Calculated properties

An In_Ge center (4-fold site) in gamma-germanium nitride [No. 227] (1 out of 12) was studied in DFT-PBE (remark: doubtful: the moment doesn't fit the electron count, so bands are partly filled on this k-mesh), where its calculated widest gap near the Fermi level equals 1.413 eV and its calculated gap between filled and empty levels equals 0.000 eV.